DFT results

crystal; space group; functional; worst-axis ρ_0λ [×10⁻¹⁶ Ω m²]
Ca4 Ir1 Zn1; C2/c; r²SCAN; 36.7